Computed values

With r2SCAN meta-GGA, we obtain for an O atom (bonded to 2 Ga and 1 Zn; 4.00 Å from the defect) at an O vacancy (charge 0; the missing O was bonded to 2 Ga and 1 Zn; nearest metals Ga at 1.5 Å, Ga at 1.6 Å, Zn at 2.2 Å, Zn at 3.6 Å and Zn at 3.6 Å) in amorphous In-Ga-Zn oxide (In:Ga:Zn = 1:4:1) (remark: not checked against measurements; a learned potential made the glass; with the core hole its sign may differ) an initial-state oxygen 1s core-electron binding energy minus its mean value in the film without defects of -0.08 eV and a defect-induced initial-state shift in the O 1s binding energy of the same atom of 0.08 eV.

With r2SCAN meta-GGA, we obtain for an O atom (bonded to 2 In and 1 Zn; 3.86 Å from the defect) at an O vacancy (charge +2; the missing O was bonded to 1 In, 1 Ga and 1 Zn; nearest metals Ga at 2.4 Å, In at 2.5 Å, Zn at 2.6 Å, Ga at 2.8 Å and Zn at 3.3 Å) in low-density amorphous InGaZnO4 (5.24 g/cm³) (remark: not checked against measurements; a learned potential made the glass; without the cell's charged background, about 0.2 eV higher per unit of positive charge; with the core hole its sign may differ) an initial-state oxygen 1s core-electron binding energy minus its mean value in the film without defects of -0.20 eV and a defect-induced initial-state shift in the O 1s binding energy of the same atom of -0.03 eV.